First-principles data

Ca3Pb (space group Pm-3m), r2SCAN structure | LAK + Boltzmann transport with a constant mean free path (remark: the same calculation in r2SCAN missed its lab check; its Fermi surface is small, so slight doping could change this greatly; it has a gap, or nearly one, in some functional, so may be no metal; the lattice has imaginary phonons at 295 K in one or more functionals) | 295 K Hall concentration (unsigned, from the mean Hall coefficient) 0.0578 ×10²² cm⁻³ | Hall mobility at 295 K divided by the mean free path in nm 2.45 cm²/Vs
gas-phase reaction Rh(iPr-amd)(chd) → Rh(iPr-amd) + chd, chd: 1,3-cyclohexadiene, iPr-amd: N,N'-diisopropylacetamidinato | PBE0-D3(BJ) | shortest Rh-C distance to the leaving ligand in the reactant 2.075 Å | maximum Rh-C distance to the leaving ligand in the reactant 2.134 Å | total Wiberg-Mayer bond index to the leaving ligand 1.88 | q_Bader(LG), reactant (LG = leaving group) -0.13 e | D_e to unrelaxed fragments 461 kJ/mol
fcc Au, B_{i}, most stable configuration on the diffusion path | DFT (r2SCAN) (remark: the same calculation in PBEsol missed its lab check) | trace of the relaxation volume tensor 10.1 Å³
gas-phase reaction SnMe3(OEt) → SnHMe3 + MeCHO | r²SCAN-D4//PBE0-D3(BJ) (remark: not checked against measurements) | Δ‡H at 298 K (one step) 184.3 kJ/mol
N on O's site in amorphous InGaZnO4 (cooled at 270 K/ps), at an O site originally bonded to Zn at 1.87 Å, Zn at 1.98 Å, In at 2.08 Å, In at 2.22 Å, Fermi level at the conduction band minimum, against ½N2 and ½O2 | DFT (r2SCAN) (remark: a learned potential made the glass; not checked against measurements, and a related check on crystals missed; a single hole may be bound too weakly; one site in one model) | formation energy of the defect in the 0 charge state 4.85 eV
tetragonal HfO2:Al,Ta (P42/nmc, 3.12% Al and 3.12% Ta relative to all cations), cell and ions relaxed to zero stress, single Hf30AlTaO64 SQS cell | r²SCAN+rVV10 (remark: the tetragonal cell is distorted, and is tetragonal only on average) | effective CN of Al 4.0 | mean Al bond length 1.813 Å | effective CN of Hf 6.4 | mean Hf bond length 2.122 Å | effective CN of Ta 5.4 | mean Ta bond length 1.976 Å
bare TiN(100), inhibitor layer of HCOOH (bound by HCOOH → CHO2* + ½ H2), 1.78 nm² cell | optB88-vdW//r²SCAN+rVV10 (remark: r2SCAN+rVV10 missed its lab check on layers' densities and losses; its electronic state is in doubt) | areal density at saturation (limit: no sites left, or further molecules bound more than 1.5 eV less strongly than the first) 5.6 molecules per nm²
the reaction CO2* → CO* + O* on Al/Ir-terminated IrAl(110) | rev-vdW-DF2 (remark: not checked against measurements) | reaction energy at infinite separation of the adsorbed species -1.29 eV
gaseous Ni(dmap)2, dmap: 1-dimethylamino-2-propoxide | PW6B95-D3(BJ)//ωB97X-D3(BJ) | ΔE(singlet → triplet) 12.9 kJ/mol
transition state of the gas-phase reaction Al(CH3CH(CH3)O)(CH3)2 + SiF(OH)(OSiH3)2 → Al(OSiF(OSiH3)2)(CH3CH(CH3)O)(CH3) + CH4, singlet path; second reactant: a molecular model of a silanol beside a fluoride; surface modeled: silica | ωB97X-D3(BJ) | imaginary frequency magnitude 1187 cm⁻¹ | Al···H separation in the additional bonding contact between the reactants 1.81 Å | bond order (Mayer) of the additional Al···H bonding interaction between the reactants 0.15 | net Hirshfeld charge on the first reactant moiety 0.06 e
cubic Al (space group Fm-3m, #225), Zr on Al's site at the coherent twin boundary on (111), with respect to the same site in the bulk | PBEsol on rescaled r²SCAN geometries (VASP) (remark: not checked against measurements; the reference site may not be converged) | relative energy of the site with local hexagonal stacking at a distance of 0.0 Å from the middle of the fault -0.056 eV | site energy at 2.3 Å from the fault center (cubic stacking) 0.022 eV
the reaction Sc(cyclo[CCHCHCHCH])CpCl* → ScCpCl* + cyclo[CCHCHCHCH]* on Al/Sc-terminated Al3Sc(111) | harmonic transition-state theory on RPBE//rev-vdW-DF2 | log10 of the rate constant of the forward reaction in s⁻¹ at 200 °C 7.4 | log10 of the rate constant of the forward reaction in s⁻¹ at 300 °C 8.3 | log10 of the rate constant of the forward reaction in s⁻¹ at 400 °C 9.0 | 300 °C reverse rate constant per site at unit coverages, log10(k/s⁻¹) 7.6
vacancy-compensated Ca-doped ZrO2 (monoclinic, P21/c) with 3.12% Ca on cation sites and 1.56% vacancies on O sites, Zr31CaO63 SQS supercell, one configuration, matched to the polar phase's (111) plane at +1% biaxial strain, own lowest-energy orientation | r²SCAN+rVV10 (remark: not checked against measurements) | mean static dielectric constant at fixed strain 21.1 | static ε^S_33 in the film frame, long axis at ~55° and twofold axis at ~55° to the film normal, normal within the obtuse monoclinic angle 22.6 | tr(ε_∞)/3 4.99 | smallest principal component of the clamped static dielectric tensor 19.0 | intermediate principal value of the clamped static dielectric tensor 21.4 | largest principal static ε_r at constant strain 22.9
a-Si3N4 slab terminated by NH2 (4.3 nm⁻²) and NH (4.3 nm⁻²), reaction N-H* + MoCl5 → N-MoCl4* + HCl at a full inhibitor layer of HCOOH (bound by HCOOH + NH2* → CHO2* + NH3; 4.3 per nm²), less one molecule per cell,, 1.16 nm² supercell, gas pressure 10 Pa | transition-state theory on rev-vdW-DF2//r²SCAN+rVV10 (remark: not checked against measurements; its edge-sharing tetrahedra may be unusually reactive; one patch of a glass that a learned potential made; the slab has a lower form; with estimated vibrations) | E_a(from adsorbed state, 400 °C) in the Arrhenius rate law 1.30 eV | log10 of the rate constant from the adsorbed state in s⁻¹ at 400 °C 3.5 | lg(k_rev/s⁻¹), T = 400 °C 5.1 | log10 of the reaction probability at 400 °C -5.7
solid chromium acetylacetonate (Cr(acac)3), molecular solid crystallizing in P21/c, primitive cell containing 4 formula units | r²SCAN+rVV10//rev-vdW-DF2 (remark: the same calculation in rev-vdW-DF2 missed its lab check on differences between like compounds) | electronic sublimation energy (no vibrational corrections) 151.4 kJ/mol | Δ_subH at 298 K 146.4 kJ/mol
the reaction Ru(CH3CH(CH2)CH3)Cl3* → RuCl3* + CH3CH(CH2)CH3* on Al-terminated RuAl(100) | harmonic transition-state theory on RPBE//rev-vdW-DF2 | log10 of the rate constant of the forward reaction in s⁻¹ at 200 °C 0.1 | log10 of the rate constant of the forward reaction in s⁻¹ at 300 °C 2.3 | log10 of the rate constant of the forward reaction in s⁻¹ at 400 °C 3.9